Formula	Space group	Case	Method	Mean density of states in a window of roughly ±0.4 eV centred on EF [states/eV per atom]
BaLaZn2Si2	P-3m1	Mg substituting for Zn, 1 in 8	r2SCAN+SOC	0.482